First-principles data

Al4As3Sb (P3m1)
functional: HSE06
calculated largest Eg near the Fermi energy: 1.088 eV
calculated HOMO-LUMO gap: 1.088 eV

ordered In0.25Ga0.75Se (Pmm2), neutral point defect V_Se (site 1 of 4), calculated in a cell of 32 atoms
functional: r²SCAN+D3(BJ)
calculated largest Eg near the Fermi energy: 0.740 eV
calculated HOMO-LUMO gap: 0.740 eV